DFT results

Cs$_3$LiSe$_6$Th$_2$ (C2/m, No. 12) was studied in r2SCAN+rVV10, where its mean Bader charge (Cs) equals 0.77 e, its mean Bader charge (Li) equals 0.92 e, its mean Bader charge (Th) equals 2.26 e and its mean Bader charge (Se) equals -1.29 e.

Al$_3$Ba$_4$F$_4$O$_{20}$P$_4$Ti (P$\bar{1}$, No. 2) was studied in r2SCAN meta-GGA, where its electrons per atom (filled shells, Ba 5p) equals 5.9, its band centre from the Fermi level (filled shells, Ba 5p) equals -10.21 eV, its electrons per atom (filled shells, Al 3p) equals 0.6, its band centre from the Fermi level (filled shells, Al 3p) equals -4.97 eV, its electrons per atom (filled shells, Ti 3d) equals 1.9 and its band centre from the Fermi level (filled shells, Ti 3d) equals -3.50 eV.

Within r2SCAN meta-GGA, CuGeIrS$_4$ (Imma, No. 74) is found to have a mean electron effective mass of 0.52 electron masses.

Cl$_4$H$_4$LaN (I4$_1$/a, No. 88) was studied in r2SCAN meta-GGA, where its electron density of states mass equals 47 m_e, its effective density of conduction states at 300 K equals 8e+21 per cm³, its distance to the next conduction band equals 0.00 eV, its hole mass equals 1.6 m_e, its hole density of states mass equals 1.9 m_e and its effective density of valence states at 300 K equals 6.5e+19 per cm³.